DFT results

NaCr$_2$S$_4$ (P2/m), (110) facet, 6.0 Å film
functional: PBE
magnetic moment: 0.71 Bohr magnetons per atom